Calculated properties

When As2 Bi1 S3 Y6 [P-1] is calculated with GGA-PBEsol, the density of states within about 0.4 eV of the Fermi level is 0.339 states/eV per atom.

We ran GGA-PBEsol on the neutral V_Cr defect in Co1 Cr1 Mn1 Si1 [F-43m] (cell size N_atoms = 32) (remark: doubtful) and found that its density of states within about 0.4 eV of the Fermi level is 0.585 states/eV per atom, its spin polarisation near the Fermi level is 55.74 %, its net spin moment of the cell is 16.09 μB and its largest spin moment on one atom is 2.619 μB.

We ran LDA on Ca6 P1 Sb5 [P31m] and found that its density of states within about 0.4 eV of the Fermi level is 0.185 states/eV per atom and its energy of mixing from CaP and CaSb in the P-62m structure is 29.41 meV/atom.

When Ag3 Pt5 [Amm2] is calculated with vdW-DF-cx, the density of states within about 0.4 eV of the Fermi level is 0.768 states/eV per atom.

When Ag2 F5 Zn1 [Cmcm] is calculated with HISS, the density of states within about 0.4 eV of the Fermi level is 0.330 states/eV per atom.

We ran HSE12 on Ca2 Cu2 Mg1 [P-3m1] and found that its density of states within about 0.4 eV of the Fermi level is 0.540 states/eV per atom.

When the neutral V_Bi defect in As3 Bi1 [R-3m] (cell size N_atoms = 32) is calculated with HSE, the density of states within about 0.4 eV of the Fermi level is 0.236 states/eV per atom.

When the Hg_Al defect in Al1 Rh3 [I4/mmm] (1 of 8 replaced) is calculated with r²SCAN, the density of states within about 0.4 eV of the Fermi level is 0.818 states/eV per atom.

When Se substituting for N in TaMoN [P4/nmm] (12.5% Se) is calculated with HSE, the density of states within about 0.4 eV of the Fermi level is 0.214 states/eV per atom.

We ran r²SCAN on the neutral V_Rh defect in Al5 Hf1 Rh2 [I4/mmm] (cell size N_atoms = 40) and found that its density of states within about 0.4 eV of the Fermi level is 0.352 states/eV per atom.

When O8 V3 Zn2 [C2/m] is calculated with GGA-PBEsol, the density of states within about 0.4 eV of the Fermi level is 0.468 states/eV per atom, the spin polarisation near the Fermi level is 48.11 % and the largest spin moment on one atom is 0.734 μB.

When Rh substituting for Fe in FeB [Cmcm] (1 in 12) is calculated with rMS-RPBEl, the density of states within about 0.4 eV of the Fermi level is 0.599 states/eV per atom, the spin polarisation near the Fermi level is -38.85 %, the net spin moment of the cell is 14.77 μB and the largest spin moment on one atom is 1.716 μB.

When the neutral La_In defect in Ag1 In3 La3 Rh2 [P31m] (cell size N_atoms = 27) is calculated with HSEsol, the density of states within about 0.4 eV of the Fermi level is 0.510 states/eV per atom.

We ran r²SCAN on the neutral Pt_Cu defect (next to 2 Au, 6 Cu and 4 Pt) in Au1 Cu5 Pt2 [I4/mmm] (cell size N_atoms = 32) and found that its density of states within about 0.4 eV of the Fermi level is 0.424 states/eV per atom.

We ran GGA-PBEsol on the Si_Al defect (10-fold site) in Al5 Ni1 [I4/mcm] (1 of 40 replaced) and found that its density of states within about 0.4 eV of the Fermi level is 0.295 states/eV per atom.

We ran rev-vdW-DF2 on C1 N7 V2 W6 [P3m1] and found that its density of states within about 0.4 eV of the Fermi level is 0.447 states/eV per atom.